{"compound": "Mo₂TeSe₃", "space_group": "P3m1, trigonal", "method": "r2SCAN+rVV10, from the elastic constants", "longitudinal sound velocity vl (polycrystalline average) [km s⁻¹]": 3.63, "transverse elastic wave velocity vt of the polycrystalline material [km s⁻¹]": 2.19, "Debye characteristic temperature from elastic data [K]": 236}
{"compound": "(CH₃NH₃)₂ZnCl₄", "space_group": "Cmce, orthorhombic", "method": "HSE06+D3", "theoretical Eg (direct) [eV]": 5.14, "ρ [g/cm^3]": 1.87, "energy relative to competing phases [meV per atom]": 56}
{"compound": "Mg₃SeS₂", "space_group": "Cc, monoclinic", "method": "AMSET without the carriers' screening of phonons (r2SCAN's bands fitted to HSE06's, with spin-orbit coupling)", "fraction of hole scattering due to polar phonons in the pure crystal at 900 K [%]": 84, "AMSET p-type PF_best/PF_worst at 900 K and the optimal doping for the best axis": 1.7, "peak thermoelectric power factor (PF) for holes along the most favorable axis calculated with AMSET at 900 K [μW/(cm K²)]": 4.4, "electrical conductivity σ computed with AMSET for 10¹⁹ cm⁻³ hole doping at 900 K [S/cm]": 1, "μh (p = 10¹⁹ cm⁻³, 900 K, AMSET) [cm² V⁻¹ s⁻¹]": 1}
{"compound": "As₄Se₃S₃", "space_group": "Pmc2₁, orthorhombic", "method": "r2SCAN with independent particles and HSE06's gap", "spread of the absorption onset energy E_onset between polarisations [eV]": 0.16, "independent-particle electronic dielectric constant": 15.88, "maximum theoretical power conversion efficiency (PCE) of a solar absorber layer 500 nm thick [%]": 30.2, "optical absorption coefficient α at 589 nm [per μm]": 18.64}
{"compound": "Cd₂Li₂O₃", "space_group": "C2/m, monoclinic", "system": "(101) facet", "method": "r2SCAN meta-GGA", "surface energy per unit area [J/m2]": 0.59}
{"compound": "AgMg₂Sc₂", "space_group": "I4/mmm, tetragonal", "method": "revTPSS", "total magnetic moment per atom [μB/atom]": 0.00}
{"compound": "Ni₅CaSi₂", "space_group": "I4/mmm, tetragonal", "system": "spin-orbit: if heavy", "method": "r2SCAN meta-GGA", "electrical resistivity of a square nanowire 8 nm wide at 300 K (r2SCAN, with any SOC correction) [micro-ohm cm]": 23.1}
{"compound": "Sc₃Te₂Se₂", "space_group": "C2/m, monoclinic", "system": "spin-orbit: if heavy", "method": "the Boltzmann equation for a metal (on r2SCAN's electron-phonon coupling, with PBEsol's spin-orbit correction)", "electron-phonon resistivity ρe-ph at T = 300 K [micro-ohm cm]": 82.60, "ρph(300 K) along the best-conducting direction (r2SCAN, SOC-corrected where applicable) [micro-ohm cm]": 57.17, "resistivity anisotropy ρ_max/ρ_min (r2SCAN, with any spin-orbit correction)": 4.78, "electron λ_mfp (300 K, r2SCAN, any SOC correction applied) [nm]": 5.3, "τ_Drude (300 K, r2SCAN, SOC-corrected where applicable) [fs]": 15.5, "electrical resistivity of a square nanowire 8 nm wide at 300 K (r2SCAN, with any SOC correction) [micro-ohm cm]": 75.3}